Simulation summary

According to ωB97M-V//ωB97X-D3(BJ), the gas-phase dissociation LaCp2H⁺ (rearranged) → LaCpH⁺ + Cp (remark: not checked against measurements) has an energy change on dissociation at 0 K of 2.77 eV.

At the RPBE//rev-vdW-DF2 level, the reaction NiCp(NO)* → Ni(NO)* + (Cp)* on Si-terminated NiSi2(111) precovered with 5.2 I per nm² (slab area 1.15 × 10⁻¹⁴ cm² per cell) (remark: it binds differently on the clean surface) shows an ETS(covered) − ETS(clean), both relative to the gas phase of 2.08 eV.

According to rev-vdW-DF2 with spin-orbit coupling, a 6-layer stack of BN in Ab Bc Ab Bc Ca Ab stacking (sites lettered from the bottom, anions in capitals) (remark: not checked against measurements) has a proportion of the conduction-band-edge state localised in layer 5 from the bottom of 40 % and a proportion of the conduction-band-edge state localised in layer 6 from the bottom of 34 %.

According to PW6B95-D3(BJ)//ωB97X-D3(BJ), the vapor-phase conversion of B(CH3)3 and SiCl(CH3)3 into BCl(CH3)2 and Si(CH3)4 by exchange of ligands (remark: not checked against measurements) has an enthalpy change of the reaction at 298 K of 15.9 kJ/mol.

At the optB88-vdW//rev-vdW-DF2 level, the cyclo-CH2CH2CHCHCH2CHCHCH ethylcyclopentadienyl Rh species adsorbed on Rh(100) (remark: the same calculation in rev-vdW-DF2 missed its lab check; a bond is so stretched that an adsorbate may be little more than its pieces) shows a ΔEf (vs. Rh(s), CH4(g), H2(g)) of 11.72 eV.

At the HSE06 ΔSCF level, a Zr atom (bonded to 6 O at 2.09 to 2.29 Å; 2.1 Å from the defect's centre; 4.1 Å into the orthorhombic Hf0.5Zr0.5O2 from the interface) at an O vacancy (charge 0; 3.0 Å into the orthorhombic Hf0.5Zr0.5O2 from the interface) in a stack of layer of (100)-oriented o-Hf0.5Zr0.5O2 with an amorphous SiO2 underlayer (remark: atoms' shifts narrowly missed their lab check; one small model of the interface; the alloy is an ordered stand-in) shows a Zr 3d chemical shift relative to the same atom in the absence of the defect of -0.75 eV.

At the binary-encounter-Bethe (BEB) theory on G0W0 levels//ωB97X-D3(BJ) level, gaseous AlHI2 (name: hydridodiiodoaluminium) (remark: this method missed its lab check) shows a maximum total ionisation cross section by electron impact of 14.5 Å².

According to r²SCAN with HSE06 band edges, Ca on Zn's site in zinc-blende ZnS (F-43m) (in the growth that favours it most, with chemical potentials relative to the elements of -2.93 eV for Ca and 0 eV for Zn) (remark: not checked against measurements) has a formation energy at the VBM for charge state +2 of 1.95 eV, a formation energy at the VBM for charge state 0 of 1.36 eV and a formation energy ΔEf with the Fermi level at the center of the bandgap of 1.36 eV.

According to HSE06, C on Si's site near the interface of nitrided SiO2 on the polar faces of 4H-SiC (1.1 Å into the 4H-SiC from interface 2, the C face, (000-1), of 4H-SiC against nitrided SiO2, at a site bonded to 2 C + 2 N, Fermi level at the VBM of 4H-SiC, against graphite and Si) (remark: one site in one model; its depth differs with its charge; not checked against measurements) has a formation energy of the defect with charge q = -4 of 17.31 eV.

According to r²SCAN+rVV10, the reaction Si-O + H2 → Si-H + H-O of one molecule with one Si-O bond in amorphous ZrSiO4 (at one 1.65 Å bond picked as typical, with the attacked Si bonded to 4 O, and the leaving O to 1 Si and 2 Zr at angles of 98° and 139° to the bond) (remark: a learned potential made the glass; the attacked bond doesn't fully break) has a zero-point energy correction to the transition-state energy relative to the free gas and the empty glass of 0.12 eV and a ZPE(products) − ZPE(free reactant molecule) − ZPE(empty glass) of 0.24 eV.

At the HISS level, a Ga vacancy with added H near the interface of Al2SiO5 on GaN(0001) (3.5 Å into the GaN from its (0001) gallium-face interface with Al2SiO5 (interface 1)) (remark: one site in one model; the defect moves or rebonds away from this site; includes a wider rearrangement of the stack; an unsure charge correction; the same calculation in HSE06 missed its lab check) shows a (+4/+3) charge transition level above the VBM of GaN of 0.92 eV, a (+3/+2) charge transition level above the VBM of GaN of 2.05 eV and a (+3/-1) charge transition level above the VBM of GaN of 1.97 eV.

According to r²SCAN+rVV10, the band of the umbrella of CH3 bonded to Si (3 modes per cell) at the reacting site after the step SiHMe3 → SiMe3* + H* on bare Ir(111) (1.0 nm² cell) (remark: such values missed their lab check in r2SCAN+rVV10; the product may have lower forms) has a harmonic freq. (intensity-weighted avg.) of 1256 cm⁻¹ and a harmonic frequency with H replaced by D of 982 cm⁻¹.